DFT results

We ran LAK + Boltzmann transport on CsCl-structure RuAl(100) (Al-terminated) with one F_ads per cell (142 Å² surface cell) (remark: the same calculation in r2SCAN missed its lab check on pure metals; a wider cell would probably scatter more) and found that its fraction of drift momentum lost in surface scattering, 1 - p (0 if specular) is 0.022, its (ρ − ρ_bulk)·d per surface of a thick film is 0.18 μΩ cm nm, its non-specular (diffuse) scattering cross section per defect is 1.2 Å² and its increase in ρt over the clean surface, normalized to 1 defect per nm² is 0.10 μΩ cm nm.

We ran r2SCAN + Boltzmann transport on Si-terminated fluorite NiSi2(111) under a thin melt-quenched SiC layer (layer of 44 atoms per nm², mean of 2 samples, cut with its top layer 0.78 Å above the next (Ni) layer, 151 Å² surface cell) (remark: this method missed its lab check on pure metals; a learned potential made the layer) and found that its fraction of drift momentum lost in surface scattering, 1 - p (0 if specular) is 0.773 and its (ρ − ρ_bulk)·d per surface of a thick film is 23.43 μΩ cm nm.

When Si-terminated fluorite CoSi2(111) with one adsorbed Si atom per cell (cut with its top layer 0.77 Å above the next (Co) layer, 147 Å² surface cell) is calculated with r2SCAN + Boltzmann transport (remark: this method missed its lab check on pure metals), the fraction of drift momentum lost in surface scattering, 1 - p (0 if specular) is 0.473, the (ρ − ρ_bulk)·d per surface of a thick film is 8.93 μΩ cm nm, the non-specular (diffuse) scattering cross section per defect is 23.4 Å² and the increase in ρt over the clean surface, normalized to 1 defect per nm² is 4.41 μΩ cm nm.

When hexagonal close-packed ruthenium (10-10) with 7.6 × 10¹⁸ hydrogen atoms per m², deposited randomly and annealed (mean of 2 samples, cut with its top layer 0.78 Å above the next, 92 Å² surface cell) is calculated with r2SCAN + Boltzmann transport (remark: this method missed its lab check; the samples are probably one ordered structure), the fraction of drift momentum lost in surface scattering, 1 - p (0 if specular) is 0.607, the current-direction-averaged slope of film resistivity versus inverse thickness per surface, thick-film limit is 4.10 μΩ cm nm, the excess resistivity × film thickness per surface, thick-film limit, for current flow along [1-210] is 4.93 μΩ cm nm and the excess resistivity × film thickness per surface, thick-film limit, for current flow along [0001] is 3.26 μΩ cm nm.

We ran r2SCAN + Boltzmann transport on MoO3-capped bcc Mo(110), thin cap generated by melt-quench (layer of 43 atoms per nm², mean of 2 samples, 112 Å² surface cell) (remark: this method missed its lab check; a learned potential made the layer; a lower electronic state was found but not used) and found that its fraction of drift momentum lost in surface scattering, 1 - p (0 if specular) is 0.611, its current-direction-averaged slope of film resistivity versus inverse thickness per surface, thick-film limit is 6.44 μΩ cm nm, its excess resistivity × film thickness per surface, thick-film limit, for current flow along [001] is 8.08 μΩ cm nm and its excess resistivity × film thickness per surface, thick-film limit, for current flow along [1-10] is 4.80 μΩ cm nm.

When fcc Cu(100) covered by a random lattice gas of Cu adatoms at 0.5 monolayer coverage (mean of 2 samples, 102 Å² surface cell) is calculated with LAK + Boltzmann transport (remark: the same calculation in r2SCAN missed its lab check), the fraction of drift momentum lost in surface scattering, 1 - p (0 if specular) is 0.514 and the (ρ − ρ_bulk)·d per surface of a thick film is 5.86 μΩ cm nm.

When ScAl(110) substrate with the CsCl-type structure and a thin melt-quenched Al2O3 coating (layer of 51 atoms per nm², mean of 2 samples, 128 Å² surface cell) is calculated with LAK + Boltzmann transport (remark: the same calculation in r2SCAN missed its lab check on pure metals; a learned potential made the layer; the bare face reconstructs in this cell), the fraction of drift momentum lost in surface scattering, 1 - p (0 if specular) is 0.405, the current-direction-averaged slope of film resistivity versus inverse thickness per surface, thick-film limit is 15.56 μΩ cm nm, the excess resistivity × film thickness per surface, thick-film limit, for current flow along [001] is 15.56 μΩ cm nm and the excess resistivity × film thickness per surface, thick-film limit, for current flow along [1-10] is 15.57 μΩ cm nm.

When thin melt-quenched Ta cap on face-centered cubic Ir(100) (layer of 26 atoms per nm², mean of 2 samples, 118 Å² surface cell) is calculated with r2SCAN + Boltzmann transport (remark: this method missed its lab check; a learned potential made the layer; so thin a layer can crystallize, which makes the result depend on the cell; the samples are probably one ordered structure), the fraction of drift momentum lost in surface scattering, 1 - p (0 if specular) is 0.588 and the (ρ − ρ_bulk)·d per surface of a thick film is 4.36 μΩ cm nm.

When NiAl(110) (CsCl structure type) with a single Ru atom adsorbed per surface supercell (93 Å² surface cell) is calculated with r2SCAN + Boltzmann transport (remark: this method missed its lab check on pure metals; a lower electronic state was found but not used), the fraction of drift momentum lost in surface scattering, 1 - p (0 if specular) is 0.658, the current-direction-averaged slope of film resistivity versus inverse thickness per surface, thick-film limit is 9.12 μΩ cm nm, the excess resistivity × film thickness per surface, thick-film limit, for current flow along [001] is 5.69 μΩ cm nm, the excess resistivity × film thickness per surface, thick-film limit, for current flow along [1-10] is 12.57 μΩ cm nm, the non-specular (diffuse) scattering cross section per defect is 42.1 Å² and the increase in ρt over the clean surface, normalized to 1 defect per nm² is 5.83 μΩ cm nm.

We ran r2SCAN + Boltzmann transport on bcc Mo(110) with one adsorbed Mo atom per cell (112 Å² surface cell) (remark: this method missed its lab check) and found that its fraction of drift momentum lost in surface scattering, 1 - p (0 if specular) is 0.432, its current-direction-averaged slope of film resistivity versus inverse thickness per surface, thick-film limit is 4.56 μΩ cm nm, its excess resistivity × film thickness per surface, thick-film limit, for current flow along [001] is 5.41 μΩ cm nm, its excess resistivity × film thickness per surface, thick-film limit, for current flow along [1-10] is 3.70 μΩ cm nm, its non-specular (diffuse) scattering cross section per defect is 36.7 Å² and its increase in ρt over the clean surface, normalized to 1 defect per nm² is 3.86 μΩ cm nm.

When bcc Mo(211) under a thin melt-quenched SiO2 layer deposited with about 4 extra O atoms per nm² (layer of 43 atoms per nm², mean of 2 samples, 146 Å² surface cell) is calculated with PBEsol + Boltzmann transport (remark: the same calculation in r2SCAN missed its lab check; a learned potential made the layer), the fraction of drift momentum lost in surface scattering, 1 - p (0 if specular) is 0.754, the current-direction-averaged slope of film resistivity versus inverse thickness per surface, thick-film limit is 8.40 μΩ cm nm, the excess resistivity × film thickness per surface, thick-film limit, for current flow along [1-1-1] is 7.54 μΩ cm nm and the excess resistivity × film thickness per surface, thick-film limit, for current flow along [01-1] is 9.25 μΩ cm nm.

We ran LAK + Boltzmann transport on fcc Rh(111) capped with a thin melt-quenched SiO2 layer (layer of 39 atoms per nm², mean of 2 samples, 100 Å² surface cell) (remark: the same calculation in r2SCAN missed its lab check; a learned potential made the layer) and found that its fraction of drift momentum lost in surface scattering, 1 - p (0 if specular) is 0.922 and its (ρ − ρ_bulk)·d per surface of a thick film is 4.77 μΩ cm nm.